Bi2Te3 (No. 164), valence-band holes; HSE06+SOC; absolute Seebeck coefficient S(T = 300 K) at doping level N = 1e+18 cm⁻³: 42 μV/K; absolute Seebeck coefficient S(T = 300 K) at doping level N = 1e+19 cm⁻³: 265 μV/K; absolute Seebeck coefficient S(T = 300 K) at doping level N = 1e+20 cm⁻³: 111 μV/K; absolute Seebeck coefficient S(T = 300 K) at doping level N = 1e+21 cm⁻³: 51 μV/K
SrZnPF (No. 129), n-type conduction; HSE06+SOC; absolute Seebeck coefficient S(T = 300 K) at doping level N = 1e+18 cm⁻³: -375 μV/K; absolute Seebeck coefficient S(T = 300 K) at doping level N = 1e+19 cm⁻³: -189 μV/K; absolute Seebeck coefficient S(T = 300 K) at doping level N = 1e+20 cm⁻³: -59 μV/K
Li8SnO6 (No. 148), valence-band holes; HSE06+SOC; absolute Seebeck coefficient S(T = 300 K) at doping level N = 1e+18 cm⁻³: 780 μV/K; absolute Seebeck coefficient S(T = 300 K) at doping level N = 1e+19 cm⁻³: 582 μV/K; absolute Seebeck coefficient S(T = 300 K) at doping level N = 1e+20 cm⁻³: 384 μV/K; absolute Seebeck coefficient S(T = 300 K) at doping level N = 1e+21 cm⁻³: 192 μV/K
La2MoO6 (No. 142), valence-band holes; HSE06+SOC; absolute Seebeck coefficient S(T = 300 K) at doping level N = 1e+18 cm⁻³: 751 μV/K; absolute Seebeck coefficient S(T = 300 K) at doping level N = 1e+19 cm⁻³: 553 μV/K; absolute Seebeck coefficient S(T = 300 K) at doping level N = 1e+20 cm⁻³: 355 μV/K; absolute Seebeck coefficient S(T = 300 K) at doping level N = 1e+21 cm⁻³: 162 μV/K
wolframite-type MgMoO4, valence-band holes; r²SCAN+SOC; absolute Seebeck coefficient S(T = 300 K) at doping level N = 1e+18 cm⁻³: 731 μV/K; absolute Seebeck coefficient S(T = 300 K) at doping level N = 1e+19 cm⁻³: 533 μV/K; absolute Seebeck coefficient S(T = 300 K) at doping level N = 1e+20 cm⁻³: 339 μV/K; absolute Seebeck coefficient S(T = 300 K) at doping level N = 1e+21 cm⁻³: 160 μV/K
RbF·H2O (Pnma), holes; HSE06+SOC (remark: The holes are so heavy that they may hop rather than move in bands, which the calculation assumes); absolute Seebeck coefficient S(T = 300 K) at doping level N = 1e+18 cm⁻³: 804 μV/K; absolute Seebeck coefficient S(T = 300 K) at doping level N = 1e+19 cm⁻³: 606 μV/K; absolute Seebeck coefficient S(T = 300 K) at doping level N = 1e+20 cm⁻³: 407 μV/K; absolute Seebeck coefficient S(T = 300 K) at doping level N = 1e+21 cm⁻³: 210 μV/K
Hf7TiO16 (No. 1), valence-band holes; HSE06+SOC; absolute Seebeck coefficient S(T = 300 K) at doping level N = 1e+18 cm⁻³: 617 μV/K; absolute Seebeck coefficient S(T = 300 K) at doping level N = 1e+19 cm⁻³: 421 μV/K; absolute Seebeck coefficient S(T = 300 K) at doping level N = 1e+20 cm⁻³: 238 μV/K; absolute Seebeck coefficient S(T = 300 K) at doping level N = 1e+21 cm⁻³: 110 μV/K
Mg5Se4S (No. 71), n-type conduction; HSE06+SOC; absolute Seebeck coefficient S(T = 300 K) at doping level N = 1e+18 cm⁻³: -435 μV/K; absolute Seebeck coefficient S(T = 300 K) at doping level N = 1e+19 cm⁻³: -242 μV/K; absolute Seebeck coefficient S(T = 300 K) at doping level N = 1e+20 cm⁻³: -85 μV/K
Ag2Ga2TeS3 (No. 5), n-type conduction; r²SCAN+SOC; absolute Seebeck coefficient S(T = 300 K) at doping level N = 1e+18 cm⁻³: -260 μV/K; absolute Seebeck coefficient S(T = 300 K) at doping level N = 1e+19 cm⁻³: -98 μV/K; absolute Seebeck coefficient S(T = 300 K) at doping level N = 1e+20 cm⁻³: -27 μV/K
DyIrSi3 (I4mm), electrons; r²SCAN+SOC (remark: The undoped crystal's own electrons and holes change the coefficient by 10 μV/K or more up to 10²¹ per cm³ at 300 K, up to 10²¹ at 600 K and up to 10²¹ at 900 K, and the second set's often at heavier doping and lower temperature too. Those values, of which some even have their sign reversed, hang on the overlap, and on giving electrons and holes the same relaxation time. In the DFT code and without spin-orbit coupling, HSE06 gives these bands no gap); absolute Seebeck coefficient S(T = 300 K) at doping level N = 1e+18 cm⁻³: 2 μV/K; absolute Seebeck coefficient S(T = 300 K) at doping level N = 1e+19 cm⁻³: 2 μV/K; absolute Seebeck coefficient S(T = 300 K) at doping level N = 1e+20 cm⁻³: 2 μV/K; absolute Seebeck coefficient S(T = 300 K) at doping level N = 1e+21 cm⁻³: 0 μV/K
RbSc(SeO3)2 (P63mc), electrons; HSE06+SOC; absolute Seebeck coefficient S(T = 300 K) at doping level N = 1e+18 cm⁻³: -733 μV/K; absolute Seebeck coefficient S(T = 300 K) at doping level N = 1e+19 cm⁻³: -535 μV/K; absolute Seebeck coefficient S(T = 300 K) at doping level N = 1e+20 cm⁻³: -338 μV/K; absolute Seebeck coefficient S(T = 300 K) at doping level N = 1e+21 cm⁻³: -152 μV/K
Li2B10H10 (No. 181), n-type conduction; r²SCAN+SOC; absolute Seebeck coefficient S(T = 300 K) at doping level N = 1e+18 cm⁻³: -636 μV/K; absolute Seebeck coefficient S(T = 300 K) at doping level N = 1e+19 cm⁻³: -438 μV/K; absolute Seebeck coefficient S(T = 300 K) at doping level N = 1e+20 cm⁻³: -242 μV/K; absolute Seebeck coefficient S(T = 300 K) at doping level N = 1e+21 cm⁻³: -67 μV/K